film of AlInN2(100) (Pmc2_1) [wurtzite (11-20)] on Cu2HgGeS4(001) (I-42m) / r2SCAN+rVV10 / work of separation (WoS) 1.29 J m⁻² / shortest nearest-neighbour distance across the interface 1.89 Å / interfacial dipole -0.11 eV
I-42d CuGaS2(110) on F-43m ZnS(110) / DFT-HSE06 (remark: this method missed its lab check) / electron barrier from ZnS into CuGaS2 -0.26 eV
Al0.4375Ga0.5625As0.25Sb0.75–Al0.875Ga0.125Sb heterointerface, (001) orientation, at the in-plane lattice constant of GaSb / HSE06 with spin–orbit coupling / electron barrier from Al0.4375Ga0.5625As0.25Sb0.75 into Al0.875Ga0.125Sb 0.275 eV / hole barrier from Al0.4375Ga0.5625As0.25Sb0.75 into Al0.875Ga0.125Sb 0.128 eV / theoretical band gap of Al0.4375Ga0.5625As0.25Sb0.75 0.991 eV / theoretical band gap of Al0.875Ga0.125Sb 1.394 eV
film of Rb2HgO2(001) (I4/mmm) on AlGaAs2(001) (P-4m2) [zincblende (100)] / r2SCAN+rVV10 / work of separation (WoS) 0.64 J m⁻² / shortest nearest-neighbour distance across the interface 1.98 Å / interfacial dipole -4.43 eV
F-43m TiNiSn(110) on F-43m ZnTe(110) / r2SCAN+rVV10 with HSE06 band edges / hole barrier from TiNiSn into ZnTe 0.70 eV / electron barrier from ZnTe into TiNiSn -0.74 eV
Fm-3m PbSe(100) on P-3m1 CaMg2N2(0001) / r2SCAN+rVV10 / work of separation (WoS) 0.71 J m⁻² / shortest nearest-neighbour distance across the interface 2.45 Å / interfacial dipole 0.87 eV
amorphous SiO2/largely crystalline HfO2 with a layer of Gd oxide / DFT-r2SCAN (remark: a learned potential made the glass) / ΔVth -0.396 V / added stack thickness Δt 2.645 Å / formation energy per cation from the crystalline oxide -0.181 eV
film of Ce2N2Se(01-11) (P-3m1) on KDyS2(10-11) (R-3m) / r2SCAN+rVV10 / work of separation (WoS) 0.76 J m⁻² / shortest nearest-neighbour distance across the interface 2.41 Å / interfacial dipole 0.44 eV
Mo3Si on Si(110), with segregated Ag / r2SCAN with HSE06 band edges (remark: this method failed its lab check) / Schottky barrier to the conduction band 0.54 eV / Schottky barrier to the valence band 0.58 eV
film of AlGaAs2(100) (P-4m2) [zincblende (110)] on ScAlN2(110) (Pmc2_1) [wurtzite (10-10)] / r2SCAN+rVV10 / work of separation (WoS) 1.37 J m⁻² / shortest nearest-neighbour distance across the interface 1.88 Å / interfacial dipole 1.63 eV
Ga- or In-site Sn at the In0.25Ga0.75N-on-GaN(0001) interface, impurity sheet density 2.85×10¹⁴ cm⁻² / DFT-r2SCAN / ΔE (substituting for Ga in bulk In0.25Ga0.75N, relative to the main interface site) 0.07 eV / ΔE (substituting for In in bulk In0.25Ga0.75N, relative to the main interface site) 0.02 eV
TiZr/a-HfO2 stack / r2SCAN with HSE06 band edges (remark: a learned potential made the glass; doubtful) / Schottky barrier to the valence band 4.302 eV
P-4m2 AlGaAs2(112) [zincblende (110)] on R-3m CdCN2(11-20) / r2SCAN+rVV10 / work of separation (WoS) 1.20 J m⁻² / shortest nearest-neighbour distance across the interface 1.91 Å / interfacial dipole 1.29 eV
ZrSi–InAs(001) interface / DFT-r2SCAN / γ_int 0.57 J m⁻²
bilayer MgBr2 / r2SCAN+rVV10 (remark: this method failed a lab check: normal stiffness) / normal interface stiffness (Knn) 38.3 GPa/nm
film of Li2AgSb(100) (F-43m) on CaS(100) (Fm-3m) / r2SCAN+rVV10 / work of separation (WoS) 0.83 J m⁻² / shortest nearest-neighbour distance across the interface 2.30 Å / interfacial dipole 0.63 eV
ZrRh3 on GaN(000-1) / r2SCAN with HSE06 band edges (remark: this method failed its lab check) / Schottky barrier to the conduction band 1.59 eV / Schottky barrier to the valence band 1.56 eV
Fm-3m Co2MnSn(110) on Pnma LaYO3(100) / r2SCAN+rVV10 (remark: this method failed a lab check: work of separation) / work of separation (WoS) 1.34 J m⁻²
P4/mmm PdHg(101) on C2/c ZrMo2O8(20-1) / r2SCAN+rVV10 (remark: this method failed a lab check: work of separation) / work of separation (WoS) 0.52 J m⁻²
film of NiGe(001) (Pnma) on SnO(001) (P4/nmm) / r2SCAN+rVV10 / shortest nearest-neighbour distance across the interface 2.61 Å / interfacial dipole 0.54 eV
BaO-ended BaTiO3(001) (cubic perovskite structure) covered by Sn(100) / r2SCAN+rVV10 (remark: the interface didn't stay intact; this method failed a lab check: a work of adhesion's change between two substrates) / interfacial cleavage energy 0.61 J m⁻² / work of adhesion (capped at twice the metal surface energy) 0.61 J m⁻² / angle of contact 88 °
Pnnm PtGe2(101) on I4/mmm Ca4P2O(001) / r2SCAN+rVV10 / shortest nearest-neighbour distance across the interface 2.54 Å / interfacial dipole 1.77 eV
film of Mo2N(001) (I4_1/amd) on Cs2HgO2(001) (I4/mmm) / r2SCAN+rVV10 / shortest nearest-neighbour distance across the interface 1.76 Å / interfacial dipole 0.88 eV
Mo–CdSe(0001) interface / r2SCAN with HSE06 band edges (remark: this method failed a lab check: a barrier's change between two contacts on one III–V crystal; this method failed a lab check: a barrier's change between two nitrides or other such compounds on Si or Ge) / Schottky barrier to the conduction band -0.56 eV / Schottky barrier to the valence band 1.97 eV